Computed values

Measurements on GeSe2 (amorphous) find an optical gap of 2.25 eV.
Q: What does HSE06+D3 give for GeSe2 (Ibam)?
A: The calculated band gap is 1.59 eV.

Task: estimate the HSE06 result for orthorhombic MnGeO4 (Cmmm, #65).
Answer: calculated band gap 2.47 eV

Task: estimate the anisotropic Eliashberg theory in r²SCAN result for Ti3GaC2 MAX phase.
Answer: superconducting temperature by anisotropic Eliashberg theory in r2SCAN, with any correction for spin-orbit coupling 0.0 K

Q: What does r2SCAN give for Sn4Sb3 (R-3m)?
A: The phonon-limited resistivity at 300 K along the best direction in r2SCAN is 14.28 μΩ cm, the ratio of the highest to the lowest resistivity by direction in r2SCAN is 2.32, the phonon-limited resistivity at 77 K by Ziman's formula in r2SCAN is 3.70 μΩ cm, the rise of the phonon-limited resistivity with temperature at 300 K in r2SCAN is 0.344 % per K, the Drude lifetime of the electrons at 300 K in r2SCAN is 8.7 fs and the plasma energy in r2SCAN is 5.64 eV.